According to harmonic transition-state theory on rev-vdW-DF2, the step from cyclo[C(CHO)CHCHCHCH]* and O* (initial state) to cyclo[C(CO)CHCHCHCH]* and OH* (final state) on the Ir(100) facet (remark: this method missed its lab check on barriers) has a log10 of the forward rate constant in site⁻¹ s⁻¹ at 200 °C and unit coverages of 6.4, a log10 of the forward rate constant in site⁻¹ s⁻¹ at 300 °C and unit coverages of 7.5, a log10 of the forward rate constant in site⁻¹ s⁻¹ at 400 °C and unit coverages of 8.3 and a log10 of the site-normalized backward rate constant in s⁻¹ at unit coverages, 300 °C of 5.3.
At the HSE06 (relaxed in HSE06) + transition-state theory with r2SCAN prefactors level, interstitial H in non-crystalline In-Ge oxide of metal ratio In:Ge = 5:1 (S5 (155-atom structural model)) (remark: a learned potential made the glass; the activation energy is too high, to judge by measurements on In-Ga-Zn oxides) shows a log₁₀(D / cm² s⁻¹) in charge state +1 at 100 °C of -17.8, a log₁₀(D / cm² s⁻¹) in charge state +1 at 200 °C of -14.5, a log₁₀(D / cm² s⁻¹) in charge state +1 at 300 °C of -12.4 and a log₁₀(D / cm² s⁻¹) in charge state +1 at 400 °C of -10.8.
According to LAK on r2SCAN geometries, a Ga atom (bonded to 5 O at 1.82 to 2.12 Å) in amorphous phase of In-Ga-Zn-O with 2:3:1 cation stoichiometry (defect-free quenched configuration #5) (remark: such values missed their lab check; a learned potential made the glass) has a C_Q(⁷¹Ga) of -14.2 MHz.
At the rev-vdW-DF2 level, adsorbed MoO$_{2}$Br$_{2}$ on Mo(321) with preadsorbed O at 10.8 atoms/nm² (A = 1.11 nm²) (remark: the layer rearranges into a higher form than its reference, and a lower one may exist) shows a shortest Mo-Mo bond length at the adsorbate/surface interface of 2.50 Å, a smallest bond length between Br of the adsorbate and Mo of the surface of 2.67 Å, a smallest bond length between O of the adsorbate and Mo of the surface of 2.01 Å, a max. Mo-Br bond length (adsorbate) of 2.75 Å and a max. Mo-O bond length (adsorbate) of 2.26 Å.
At the LAK on r2SCAN geometries level, an O atom (bonded to 2 In and 2 Zn; 3.04 Å from the defect) at an O vacancy holding one H (charge +1; as H on metal; the missing O was bonded to 3 In; nearest metals In at 2.1 Å, In at 2.3 Å, In at 2.5 Å, Zn at 3.4 Å and In at 3.5 Å) in amorphous In-Ga-Zn oxide (In:Ga:Zn = 5:1:6) (remark: such values missed their lab check; a learned potential made the glass; the sign means little, as η is near 1) shows a ¹⁷O quadrupolar coupling constant C_Q of 2.53 MHz.
At the r2SCAN level, Si on Hf's site next to a vacancy of O in monoclinic HfO2 (P21/c) (on the O site with 3 Hf neighbours at a mean 2.08 Å, net spin 1 μB at charge -1 and 0 μB at charge -2) (remark: this method missed its lab check) shows an ε(-1/-2) − E$_{v}$ of 4.47 eV and an E$_{c}$ − ε(-1/-2) of 0.12 eV.
According to r2SCAN+rVV10, antipolar orthorhombic (Pbca) HfO2 with Al on 6.25% of the cation sites and Nb on 6.25% of the cation sites (clamped to the polar phase's (001) plane at -2% biaxial strain, in its own lowest orientation, one quasi-random Hf28Al2Nb2O64 cell) (remark: not checked against measurements) has a shortest pseudocubic lattice parameter of 4.879 Å, an intermediate-length cell edge in the pseudocubic setting of 5.130 Å and a pseudocubic long-axis length of 5.190 Å.
According to r2SCAN on r2SCAN+rVV10 geometries, the reaction Si-O + HBr → Si-Br + H-O of one molecule with one Si-O bond in a-SiOCN containing 11 at.% H (Si$_{40}$O$_{40}$N$_{18}$C$_{10}$H$_{14}$ cell) (minimum from a search over such bonds) (remark: barely checked against measurements; the glass is a bond-switching model; probably about 0.2 eV too low, to judge by coupled cluster on molecules) has a transition-state energy relative to the gas-phase molecule and pristine glass of 0.64 eV.
According to r2SCAN+rVV10, tetragonal (P42/nmc) ZrO2 with Al on 6.25% of the cation sites and Cl on 3.12% of the anion sites (stress-free, one quasi-random Zr30Al2O62Cl2 cell) has an effective coordination number of aluminum of 4.0, a mean Al bond length of 1.810 Å, an effective coordination number of zirconium of 6.3, a mean Zr bond length of 2.144 Å, an effective coordination number of oxygen of 3.0 and a mean O bond length of 2.111 Å.
According to binary-encounter-Bethe (BEB) theory on Hartree-Fock orbitals with an ωB97M-V threshold, gaseous ZrEt4 (name: tetraethylzirconium) (remark: not checked against measurements) has a total electron ionization cross section at 10 eV of 1.02 Å² and a total electron ionization cross section at 12 eV of 2.50 Å².
At the HISS + transition-state theory with a kT/h prefactor level, Ge DB with Ge_2O backbonding near the GeO$_{2}$/Ge(001) interface (0.9 Å into the Ge from interface 1, total charge 0, reaction: Ge-F + H2O → Ge-OH + HF) (remark: one path at one site in one model; more than one step, with one saddle converged; not checked against measurements) shows a log10 of the ZPE-corrected forward rate constant in s⁻¹ at 125 °C of 2.6, a log10 of the ZPE-corrected forward rate constant in s⁻¹ at 400 °C of 7.0, a log10 of the backward rate constant in s⁻¹, including ZPE correction, at 125 °C of 3.9 and a log10 of the backward rate constant in s⁻¹, including ZPE correction, at 400 °C of 7.8.
At the LDA level, a bilayer of H-MoSTe (S-Mo-Te from the bottom) sliding from AbA BaB to AbA CbC stacking (atomic planes listed from the bottom, A/B/C for anions and a/b/c for cations) (remark: not checked against measurements; rough, as the gap is nearly or fully closed; the LDA lacks long-range dispersion) shows an interlayer binding energy (BE) for the stacking sequence AbA BaB of 15.58 meV Å⁻².
At the HSE06 ΔSCF on r2SCAN+rVV10 geometries level, a Cl atom (bonded to Si, and to Zr of the surface; accepting an H bond from O) of intact adsorbed Si2Cl6 on hydroxylated monoclinic ZrO2(-111), with 4.5 bridging OH per nm² (coverage 0.75 per nm²) (remark: its lab check passed, but had no case like this; partly dissociated, with a bond stretched by over 18%; a bond of the surface opens) shows a Cl 2p3/2 core ionization energy (relative to the vacuum level of the surface with no adsorbate, calibrated using one experimental peak) of 203.55 eV.
According to ωB97X-D3(BJ), the pre-reactive complex in the gas-phase reaction of RhCl3 with (CH3)3CNH2 forming Rh((CH3)3CNH)Cl2 and HCl (S = 0) (remark: a ground state's spin is unsure) has an entropy relative to the separated reactants at 298 K and 1 bar of -182.0 J/(mol K).
According to rev-vdW-DF2, Ru(acac)2(CO)2 adsorbed on Ru(10-15) precovered with 5.9 Si per nm² (1.69 nm² cell, acac: acetylacetonate) has a sum of net atomic Bader charges over the adsorbate of -0.76 e, a work function change upon adsorption, ΔΦ of -1.18 eV and a largest harmonic frequency of the adsorbed species of 3109 cm⁻¹.
According to BEEF-vdW on rev-vdW-DF2 geometries, an ordered monolayer of the thiol C6H6S (R-SH → RS* + ½ H2, R = phenyl) on tetragonal W$_{2}$N of β-Mo$_{2}$N type, bare (001) surface (3.64 × 10¹⁴ molecules/cm², 2 per cell) (remark: this kind of calculation missed its lab check; such changes were mostly too negative; a ring has leant over, and binds through its carbons) has a Φ$_{coated}$ − Φ$_{uncoated}$ of -0.91 eV.
According to DD-r2SCAN, the $\mathrm{Li_{Ga}}$–$\mathrm{B_{Ga}}$ complex in wurtzite gallium nitride (net spin moment: 1 μB for charge -1, 0 μB for charge -2) (remark: such values missed their lab check) has a relaxation energy in charge state -1, from the equilibrium geometry of charge state -2 of 0.78 eV, an electron–phonon coupling strength (Huang–Rhys factor) in charge state -1, from the geometry of charge state -2 of 16, an effective harmonic phonon energy of the q = -1 potential energy curve in the -1/-2 configuration coordinate diagram of 43 meV, a relaxation energy in charge state -2, from the equilibrium geometry of charge state -1 of 0.89 eV, an electron–phonon coupling strength (Huang–Rhys factor) in charge state -2, from the geometry of charge state -1 of 17 and an effective harmonic phonon energy of the q = -2 potential energy curve in the -1/-2 configuration coordinate diagram of 48 meV.
According to rev-vdW-DF2, the reaction RhCp(CO)2* → RhCp(CO)* + CO* on Rh(211) precovered with 11.2 H per nm² (A = 1.78 nm²) (remark: this method missed its lab check on clean surfaces' barriers) has an E$_{TS}$ − E(gas-phase reactant) of -3.46 eV and a ΔE$_{TS}$ relative to the clean surface (gas-phase reference for both) of 1.16 eV.
According to RPBE//r2SCAN+rVV10, the reaction Ga(OiPr)* + 2 F* → Ga vacancy + GaF2(OiPr)(g) at a top Ga atom (originally bonded to 5 F) on fivefold site of GaF$_{3}$(01$\bar{1}$2) (cell area 2.01 nm²) (remark: not checked against measurements) has an E$_{des}$ of the etch product of 2.05 eV.
According to harmonic transition-state theory on rev-vdW-DF2, the reaction (EtCp)* → cyclo[C(CHCH3)CHCHCHCH]* + H* on Co/Si-terminated CoSi2(110) (remark: this method missed its lab check on barriers) has a log10 of the forward rate constant in s⁻¹ at 200 °C of 10.9, a log10 of the forward rate constant in s⁻¹ at 300 °C of 11.0, a log10 of the forward rate constant in s⁻¹ at 400 °C of 11.0 and a log10 of the site-normalized backward rate constant in s⁻¹ at unit coverages, 300 °C of 9.8.
According to HSE06, C on Si's site with added H near the interface of nitrided SiO2 on 4H-SiC(11-20) (6.8 Å into the 4H-SiC from interface 1) (remark: one site in one model; the passivant doesn't stay bonded at the defect) has a net magnetic moment (spin only) in charge state 0 of 1 μ_B and a largest Hirshfeld atomic magnetic moment, on C, in charge state 0 of 0.43 μ_B.
According to r2SCAN, a Ga atom (with a share of the trapped electrons; neighbours O at 1.90, 1.91, 2.09 and 2.21 Å; nearest metal In at 2.65 Å; 1.59 Å from the defect) at an O vacancy (charge 0; the missing O was bonded to 1 In and 2 Ga; nearest metals In at 1.5 Å, Ga at 1.6 Å, Ga at 2.4 Å, Zn at 2.7 Å and In at 3.4 Å) in amorphous phase of In-Ga-Zn-O with 3:1:1 cation stoichiometry (remark: such values missed their lab check; a learned potential made the glass) has a C_Q(⁷¹Ga) of 19.5 MHz and a quadrupolar asymmetry of 0.21.
According to HSE06, interstitial H near the interface of amorphous La2O3 on amorphous HfO2 (5.2 Å into the amorphous HfO2 from interface 1, bonded to 1 O at charge +1, bonded to 3 Hf at charge -1, Fermi level at the VBM of amorphous La2O3, against H2 molecules) (remark: one site in one model; the H stays a proton, with its electrons on the stack's own atoms; not checked against measurements) has a defect formation energy in charge state 0 of 2.56 eV.
According to PBEsol ΔSCF on r2SCAN+rVV10 geometries, a C atom (in C10H10O3Y; bonded to H, 2 C and Y; C-C 1.40 Å, C-Y 2.64 Å) of the adsorbed product of the step O-Y(C5H5)2* + O3 → O-Y(C5H5)(C5H5O3)* (earlier: YCp3 binds at O-H and loses Cp as CpH) on α-cristobalite SiO2(101) with 4.9 single silanols per nm² (coverage 0.61 per nm²) (remark: its lab check passed, but had no case like this; the product may have lower forms) has a C 1s core ionization energy (relative to the vacuum level of the surface with no adsorbate, calibrated using one experimental peak) of 290.27 eV.